DFT results

* AgAu3I4 (space group C2/m, #12): HSE06+D3 formation energy per atom -0.04 eV per atom
* Rb3Mn2Br7 (space group I4/mmm, #139): r²SCAN formation energy per atom -1.63 eV per atom
* Ag2MnGaTe4 (space group Pmn2_1, #31): r²SCAN formation energy per atom -0.23 eV per atom
* Cs4Mg3F10 (space group I4/mmm, #139): r²SCAN formation energy per atom -3.41 eV per atom
* La2V2As2O3 (space group I4/mmm, #139): r²SCAN formation energy per atom -2.38 eV per atom
* Zr6Ta4N5 (space group Amm2, #38): r²SCAN formation energy per atom -1.28 eV per atom
* CaTcO3 (space group Pm-3m, #221): r²SCAN formation energy per atom -2.31 eV per atom
* cubic perovskite PbMoO3 (space group Pm-3m, #221): r²SCAN formation energy per atom -1.71 eV per atom
* SbOF (antimony(III) oxyfluoride) (space group P4/nmm, #129): PBE formation energy per atom -1.65 eV per atom
* SrPt2Si (space group Cmcm): PBE formation energy per atom -0.84 eV per atom
* Ba(OH)Cl (barium hydroxychloride) (space group Pnma, #62): r2SCAN+rVV10 formation energy per atom -2.41 eV per atom; vs measured: BaCl2Ba(OH)2 (phase not stated): formation enthalpy -1824.4 kJ/mol (298 K)
* Pb2PaO4I (space group P4/mmm): r2SCAN+rVV10 formation energy per atom -2.40 eV per atom
* MnCrTe2 (space group P-3m1): r²SCAN formation energy per atom -0.42 eV per atom
* Ba3VO3(BO3) (space group P2_1, #4): r2SCAN+U formation energy per atom -2.87 eV per atom
* YAlWO6 (space group P312, #149): r²SCAN formation energy per atom -3.07 eV per atom
* Ca4CoO5 (space group R-3m, #166): r2SCAN+U+rVV10 formation energy per atom -2.86 eV per atom
* Sc2Ir5BeB2 (space group P4/mbm, #127): PBE formation energy per atom -0.81 eV per atom
* ScAlP2 (space group I-42d, #122): r2SCANh formation energy per atom -0.92 eV per atom
* RbVF3 (space group P6_3mc, #186): r2SCAN+U formation energy per atom -2.98 eV per atom
* Co2GaAl4 (space group Cmcm, #63): r²SCAN formation energy per atom -0.35 eV per atom
* CsPdAgAs2 (space group P2_1/m, #11): r²SCAN formation energy per atom -0.27 eV per atom
* Ni3CdH (space group Pm-3m, #221): r²SCAN formation energy per atom 0.04 eV per atom
* Sc2ZrRhC4 (space group Immm, #71), non-spin-polarized: r²SCAN formation energy per atom -0.59 eV per atom
* ScTiSi (space group P4/nmm, #129): PBE formation energy per atom -0.69 eV per atom